DFT results

HSE06+D3(BJ) predicts that monoclinic CuInTe2 (Pm) (remark: doubtful: it includes the strain energy of another functional's geometry) has a formation enthalpy of -0.19 eV/atom. In experiments on CuInTe2 (I-42d), the formation enthalpy is -107.1 kJ/mol.

PET-OMat-S+D3(BJ) (machine-learned potential) predicts that HfGeSeTe3 (Cmc21) has an average volume per atom of 27.3 Å³/atom.

GGA-PBEsol gives YIn2As3 (I4/mmm) an average volume per atom of 23.2 Å³/atom.

HSE06+D3(BJ) predicts that monoclinic C2H4N2Se2 (P21/c) has a conduction-band effective mass of 1.07 m₀.

AM05 gives BaAuP (I-4m2) a formation enthalpy of -0.82 eV/atom.

SG4 predicts that monoclinic Hg2OSeTl4 (P2/m) has a K0 of 19 GPa.

rVV10 gives monoclinic GeMnSe4 (C2/m) a formation enthalpy of -0.28 eV/atom.

GGA-PBEsol gives tetragonal ClErO4Sb2 (P4/mmm) a net spin moment of 0.38 μB/atom.

LDA predicts that orthorhombic Cd2SSe (Fddd) has an electronic density of states near the Fermi level (within about 0.4 eV) of 0.301 states/eV per atom.

r²SCAN predicts that monoclinic FeGaO4 (P21/c) (remark: not the ground state) has a formation enthalpy of -1.49 eV/atom.

BEEF-vdW gives tetragonal Al2WZn (I-4m2) a formation enthalpy of -0.07 eV/atom.

HSE gives orthorhombic BaISe (Immm) (on the lattice of BaSeBr) a calculated Eg of 2.79 eV.